Calculated properties

amorphous HfO₂ film surface with an areal OH density of 6.7/nm², HfCl4 adsorbed on a full inhibitor layer of imidazole (bound by imidazole + OH* → C3H3N2* + H2O; 3.3 per nm²), 1.19 nm² surface unit cell by r2SCAN+rVV10 (remark: not checked against measurements; one patch of a glass that a learned potential made) → adsorption energy of the intact molecule, negative when bound -2.13 eV